First-principles data

RPBE predicts that hexagonal intermetallic LiPt (space group P-6m2) (remark: not checked against measurements) has a combined area of the spin-up and spin-down Fermi surfaces of 30.9 Å⁻², an average Fermi velocity of 9.03 ×10⁵ m/s and a density of states at the Fermi level of 0.320 states/(eV atom).
RPBE predicts that hexagonal intermetallic NbAu2 (space group P6/mmm) (remark: not checked against measurements; the lattice has imaginary phonons at 295 K in one or more functionals) has a combined area of the spin-up and spin-down Fermi surfaces of 17.2 Å⁻², an average Fermi velocity of 6.95 ×10⁵ m/s and a density of states at the Fermi level of 0.312 states/(eV atom).
TASK gives Cu2As (space group P4/nmm) (remark: not checked against measurements) a combined area of the spin-up and spin-down Fermi surfaces of 29.2 Å⁻², an average Fermi velocity of 8.67 ×10⁵ m/s and a density of states at the Fermi level of 0.306 states/(eV atom).
RPBE gives h-Al2Ti (with the a axis shorter than b) (remark: not checked against measurements) a combined area of the spin-up and spin-down Fermi surfaces of 15.8 Å⁻², an average Fermi velocity of 4.38 ×10⁵ m/s and a density of states at the Fermi level of 0.426 states/(eV atom).